Computed values

Calculations on hafnium replacing lutetium in tetragonal lutetium(III) nitride (I4/mmm, no. 139) (12.5% Hf doping, -0.8% biaxial strain in the (001) plane) with WC yield a near-Fermi-level density of states (DOS, window half-width ≈ 0.4 eV) of 0.089 states/eV per atom.
With PBEsol+SOC, we obtain for tin replacing arsenic (next to 6 Sc) in cubic ThSc3As4 (Pm-3m, no. 221) (Sn doping level: 25%) a near-Fermi-level density of states (DOS, window half-width ≈ 0.4 eV) of 0.319 states/eV per atom.
With DFT-PBE, we obtain for a neutral Si-on-Co antisite in Co2NiSi6 (P-3m1) (36-atom cell) a near-Fermi-level density of states (DOS, window half-width ≈ 0.4 eV) of 0.222 states/eV per atom.
With DFT-PBEsol, we obtain for bromine replacing sulfur in tetragonal iron diindium tetrasulfide (I41/amd, no. 141) (1 out of 16) a near-Fermi-level density of states (DOS, window half-width ≈ 0.4 eV) of 0.415 states/eV per atom, a spin polarization around the Fermi energy of -97.71 %, a cell spin magnetic moment of 15 μB and a maximum spin magnetic moment on a single atom of 3.000 μB.
Calculations on germanium replacing antimony in rhombohedral InAlNSb (R3m, no. 160) (1 out of 7) with DFT-PBE yield a near-Fermi-level density of states (DOS, window half-width ≈ 0.4 eV) of 0.243 states/eV per atom.
With DFT-r2SCAN, we obtain for hexagonal close-packed aluminium a near-Fermi-level density of states (DOS, window half-width ≈ 0.4 eV) of 0.402 states/eV per atom.
With r2SCAN+rVV10, we obtain for monoclinic TiVP2Te6 (C2, no. 5) a near-Fermi-level density of states (DOS, window half-width ≈ 0.4 eV) of 0.397 states/eV per atom, a spin polarization around the Fermi energy of -4.17 % and a maximum spin magnetic moment on a single atom of 2.196 μB.
Calculations on Zn substituting for Ga (site 2 of 4) in Ca3Ga8 (Immm) (6.25% Zn) with DFT-r2SCAN yield a near-Fermi-level density of states (DOS, window half-width ≈ 0.4 eV) of 0.315 states/eV per atom.
Calculations on a neutral H interstitial in Ti2AlN (P63/mmc) (32-atom cell) with DFT-PBE yield a near-Fermi-level density of states (DOS, window half-width ≈ 0.4 eV) of 0.438 states/eV per atom.
With DFT (LDA), we obtain for HfZr2N3 (P-3m1) a near-Fermi-level density of states (DOS, window half-width ≈ 0.4 eV) of 0.318 states/eV per atom.
With r2SCAN+rVV10, we obtain for tetragonal TiTaNbC3 (I4mm, no. 107) a near-Fermi-level density of states (DOS, window half-width ≈ 0.4 eV) of 0.313 states/eV per atom.
With DFT-PBEsol, we obtain for tetragonal HfTaC2 (P4/mmm, no. 123) a near-Fermi-level density of states (DOS, window half-width ≈ 0.4 eV) of 0.241 states/eV per atom.
With DFT (LDA), we obtain for B2 IrAl a near-Fermi-level density of states (DOS, window half-width ≈ 0.4 eV) of 0.256 states/eV per atom.
With DFT (LDA), we obtain for WTi3C4 (C2/m) a near-Fermi-level density of states (DOS, window half-width ≈ 0.4 eV) of 0.283 states/eV per atom.
Calculations on trigonal In2NAs (P3m1, no. 156) with PBE+D3(BJ) yield a near-Fermi-level density of states (DOS, window half-width ≈ 0.4 eV) of 0.185 states/eV per atom.
With DFT-PBE, we obtain for monoclinic SrCaAl4Si4 (P2/m, no. 10) a near-Fermi-level density of states (DOS, window half-width ≈ 0.4 eV) of 0.132 states/eV per atom.
Calculations on a neutral vacant sulfur site (next to 3 Mo) in hexagonal MoVS4 (P-6m2, no. 187) (supercell size: 24 atoms) with r2SCAN+D3(BJ) yield a near-Fermi-level density of states (DOS, window half-width ≈ 0.4 eV) of 0.217 states/eV per atom, a spin polarization around the Fermi energy of -35.06 %, a cell spin magnetic moment of 3.702 μB and a maximum spin magnetic moment on a single atom of 0.845 μB.
Calculations on hexagonal Li2ZnVO4 (P-6m2, no. 187) with DFT-PBE yield a near-Fermi-level density of states (DOS, window half-width ≈ 0.4 eV) of 0.124 states/eV per atom.
Calculations on Zr4Ti4N5 (P-4m2) with rSCAN yield a near-Fermi-level density of states (DOS, window half-width ≈ 0.4 eV) of 0.569 states/eV per atom.
With DFT-r2SCAN, we obtain for rhombohedral Sn4As3 (R-3m, no. 166) a near-Fermi-level density of states (DOS, window half-width ≈ 0.4 eV) of 0.305 states/eV per atom.
With DFT-r2SCAN, we obtain for a neutral native carbon interstitial in orthorhombic tetratantalum hafnium pentacarbide (Immm, no. 71) (supercell size: 30 atoms) a near-Fermi-level density of states (DOS, window half-width ≈ 0.4 eV) of 0.263 states/eV per atom.
With DFT-PBEsol, we obtain for tetragonal Ti2Cu (I4/mmm, no. 139) a near-Fermi-level density of states (DOS, window half-width ≈ 0.4 eV) of 0.775 states/eV per atom.
With rev-vdW-DF2, we obtain for antimony replacing selenium (site 3 of 3) in trigonal Nb2Mo2S5Se3 (P3m1, no. 156) (Sb doping level: 16.7%) a near-Fermi-level density of states (DOS, window half-width ≈ 0.4 eV) of 0.376 states/eV per atom.
Calculations on iridium replacing cobalt (next to 4 Co, 4 Mn and 4 Ni) in tetragonal MnFeCo3Ni3 (P4mm, no. 99) (Ir doping level: 16.7%) with DFT-PBE yield a near-Fermi-level density of states (DOS, window half-width ≈ 0.4 eV) of 1.119 states/eV per atom, a spin polarization around the Fermi energy of -2.02 %, a cell spin magnetic moment of 20.11 μB and a maximum spin magnetic moment on a single atom of 2.694 μB.
Calculations on L10 NiCu (P4/mmm) with LAK (remark: doubtful) yield a near-Fermi-level density of states (DOS, window half-width ≈ 0.4 eV) of 1.078 states/eV per atom.
Calculations on a neutral germanium antisite on the manganese site in tetragonal MgMnGe (P4/nmm, no. 129) (supercell size: 24 atoms) with DFT-PBE yield a near-Fermi-level density of states (DOS, window half-width ≈ 0.4 eV) of 0.544 states/eV per atom, a spin polarization around the Fermi energy of -12.27 %, a cell spin magnetic moment of 14.49 μB and a maximum spin magnetic moment on a single atom of 2.460 μB.
With TPSS, we obtain for scandium replacing tantalum (site 3 of 3) in trigonal ZrTa5C6 (P-3m1, no. 164) (Sc doping level: 20%) a near-Fermi-level density of states (DOS, window half-width ≈ 0.4 eV) of 0.263 states/eV per atom.
Calculations on a neutral zinc antisite on the nickel site in tetragonal NiCu2Zn (P4/mmm, no. 123) (supercell size: 32 atoms) with DFT-r2SCAN yield a near-Fermi-level density of states (DOS, window half-width ≈ 0.4 eV) of 0.314 states/eV per atom.
With revPBE+D3(BJ), we obtain for Ga substituting for Cd in Cd2Al5 (I4/mmm) (1 in 10) a near-Fermi-level density of states (DOS, window half-width ≈ 0.4 eV) of 0.377 states/eV per atom.
Calculations on lead replacing tin (site 1 of 2) in monoclinic Ag5CuSn2 (Pm, no. 6) (Pb doping level: 12.5%) with DFT (LDA) yield a near-Fermi-level density of states (DOS, window half-width ≈ 0.4 eV) of 0.264 states/eV per atom.
With PBE+D3(BJ), we obtain for phosphorus replacing carbon in tetragonal Pb2CSe2 (I-4m2, no. 119) (1 out of 5) a near-Fermi-level density of states (DOS, window half-width ≈ 0.4 eV) of 0.282 states/eV per atom.
Calculations on BaSrZrRuO6 (F-43m) with revPBE yield a near-Fermi-level density of states (DOS, window half-width ≈ 0.4 eV) of 0.287 states/eV per atom, a spin polarization around the Fermi energy of -68.90 %, a maximum spin magnetic moment on a single atom of 1.360 μB and an excess enthalpy over a mechanical mixture of I4/m Sr2ZrRuO6 and I4/m Ba2ZrRuO6 of 6.640 meV per atom.